Simulation summary

Formula & Space group & Theory & Enthalpy of formation [eV/atom] \\
\hline
KSiF$_{5}$·H$_{2}$O & Cmme & r²SCAN+rVV10 & -2.7 \\